Within PBEsol with the coupling to phonons, ZnNb4Si (space group P4/mcc) is found to have an electronic heat capacity coefficient γel of 16.42 mJ/(mol K²). Within r2SCAN, Cd5Te4S (space group I-4) is found to have a net spin moment of 0.00 μB/atom. Within derived from AMSET without the carriers' screening of phonons (r2SCAN's bands fitted to HSE06's, with spin-orbit coupling), and from the phonons' Boltzmann equation (r2SCAN+rVV10), Ce3Pt3Sb4 (space group I-43d) is found to have a maximum n-type thermoelectric figure of merit at 600 K (κL scaled from 300 K) of 0.323. Ag2IrF6 (space group C2/m) was studied in HSE06, where its theoretical band gap equals 1.68 eV. Within r2SCAN, MgSc2N (space group P6_3/mmc) is found to have a bulk modulus B of 79 GPa. Within r2SCAN, Al3FeMn2 (space group P4/mmm) is found to have a bandwidth of hyperbolic dispersion of 0.00 eV, a CIE 1976 a,b chroma of 6, a lightness L* of 79, an a* value of 0.00, a CIE b* of 6 and a minimum principal-axis plasma energy ħω_p,min of 3.79 eV. Within HSE06, ZnAlF5·2H2O (space group Imma) is found to have a theoretical band gap of 7.61 eV. TaGa3 (space group I4/mmm) (start: PBEsol) was studied in G0W0 from PBEsol, where its electron lifetime at 2 eV (G0W0 on PBEsol) equals 10.2 fs, its electron inelastic mean free path at 2 eV (G0W0 on top of PBEsol) equals 5.3 nm, its inelastic lifetime τ of 2 eV holes from PBEsol-based G0W0 equals 15.0 fs, its inelastic mean free path λh for holes at 2 eV from one-shot GW with a PBEsol starting point equals 7.9 nm and its electron inelastic mean free path at 5 eV (G0W0 on top of PBEsol) equals 1.6 nm. Within r2SCAN, Cu3Mg2Y3 (space group Cmcm) is found to have a G-modulus of 21 GPa and a Young's modulus of 56 GPa. Mg2ZnS3 (space group Cc) was studied in r2SCAN+rVV10, where its a-axis lattice thermal conductivity at 300 K (r2SCAN, phonon BTE) equals 13.42 W/mK, its lattice thermal conductivity along the b axis at 300 K (BTE, r2SCAN) equals 11.56 W/mK, its lattice thermal conductivity along the c axis at 300 K (BTE, r2SCAN) equals 13.57 W/mK, its κ-weighted median phonon MFP (r2SCAN, BTE, 300 K) equals 111.8 nm, its average lattice thermal conductivity κL at 300 K without isotope scattering (Boltzmann transport equation, r2SCAN) equals 13.21 W/mK and its four-phonon scattering rate of heat-carrying phonons normalized to their total rate at 300 K (Boltzmann equation, r2SCAN functional) equals 8.2 %. Within vdW-DF3-opt2, InGeSe (space group R-3m) is found to have an exfoliation energy per unit area of 17.7 meV/Å^2. Within r2SCAN+rVV10, BiHgLi2(110) (space group Fm-3m) is found to have a surface energy per unit area of 0.56 J/m².